Computed values

| Compound | Space group | Functional | Result |
|---|---|---|---|
| rhombohedral Sc₈C₄O | #166 | r²SCAN | interband contribution to ε2 at 0.5 eV 19; interband contribution to ε2 at 0.75 eV 19; interband contribution to ε2 at 1 eV 13; interband contribution to ε2 at 1.25 eV 9.9; interband contribution to ε2 at 1.5 eV 12; interband contribution to ε2 at 2 eV 12 |
| triclinic C₁₄H₁₂BrN₅O₂ | #2 | r2SCAN+rVV10 | Vzz(Br) 5.33 ×10²¹ V/m²; EFG asymmetry (Br) 0.91; size of the Br NMR quadrupolar coupling CQ 39.8 MHz; maximum bromine nuclear quadrupole resonance (NQR) frequency 22.5 MHz |
| orthorhombic Ca₂CuF₆ | #64 | r2SCAN+U | net spin moment 0.1 μ_B/atom |
| orthorhombic ZrSe₂Cl₁₂ | #43 | r2SCAN+rVV10 | formation enthalpy -1.1 eV per atom |
| LaPt2SbAs | P4/nmm | r²SCAN | distance between the nearest platinum and arsenic atoms 2.53 angstrom; distance between the nearest platinum and antimony atoms 2.63 angstrom; distance between the nearest lanthanum and arsenic atoms 3.34 angstrom |
| monoclinic Bi₂PdF₈ | #12 | r2SCAN+rVV10 | shear elastic modulus 34.0 GPa; E 88.7 GPa; Poisson's coefficient ν 0.30; ρ 7.91 g/cm^3; bulk modulus B 56.2 GPa; universal elastic anisotropy index 2.7 |
| orthorhombic WFeB₃ | #63 | r²SCAN | average Bader charge of W 1.17 e; average Bader charge of Fe 0.50 e; average Bader charge of B -0.56 e |
| orthorhombic MoNiAs | #62 | r²SCAN | Mo 4d orbital occupancy per atom 5.5; EF-referenced center of mass of the occupied Mo 4d partial DOS -2.86 eV; Ni 3d orbital occupancy per atom 8.9; EF-referenced center of mass of the occupied Ni 3d partial DOS -2.61 eV; As 4s orbital occupancy per atom 1.5; EF-referenced center of mass of the occupied As 4s partial DOS -13.23 eV |